At the transition-state theory on optB88-vdW//r2SCAN+rVV10 level, the reaction OH* + OctPO3H2 → C8H18O3P* + H2O (OctPO3H2 = octylphosphonic acid) on amorphous SiO2 with 4.1 OH per nm² (2.90 nm² cell, gas at 10 Pa) (remark: r2SCAN+rVV10 missed its lab check on sticking probabilities; one patch of a glass that a learned potential made; the slab has a lower form; with estimated vibrations) shows a log10 of the net rate per site in s⁻¹, ignoring competing reactions (150 °C) of -0.8, a log10 of the net rate per site in s⁻¹, ignoring competing reactions (250 °C) of 1.6, a log10 of the net rate per site in s⁻¹, ignoring competing reactions (350 °C) of 1.9 and a log10 of the net rate per site in s⁻¹, ignoring competing reactions (450 °C) of 0.9.